Q: What does r²SCAN+rVV10 give for B on the Mo site (B_{Mo}) in α-molybdenum(IV) telluride (remark: the spin is unsure; a lower state may be missing)?
A: The unpaired-spin count for q = -2 is 1 and the B local moment for q = -2 (PAW sphere) is 0.00 μ_B.

Task: estimate the r²SCAN+rVV10 result for Ta on Mg's site in MgZnSe2 [P-4m2] (an ordered alloy) (remark: the spin is unsure).
Answer: unpaired-spin count for q = +3 0.0, unpaired-spin count for q = +2 1, unpaired-spin count for q = +1 2, unpaired-spin count for q = 0 3, unpaired-spin count for q = -1 2 and Ta local moment for q = +2 (PAW sphere) 0.68 μ_B

Q: What does r2SCAN meta-GGA give for Zr on Ca's site in CaF2 [Fm-3m] (remark: the spin is unsure)?
A: The unpaired-spin count for q = -2 is 2.

Q: What does r2SCAN meta-GGA give for Ir on Cd's site in zinc-blende CdS [F-43m] (remark: the spin is unsure)?
A: The unpaired-spin count for q = +3 is 0.0, the unpaired-spin count for q = +2 is 1, the unpaired-spin count for q = 0 is 3, the Ir local moment for q = +2 (PAW sphere) is 0.49 μ_B and the Ir local moment for q = 0 (PAW sphere) is 1.80 μ_B.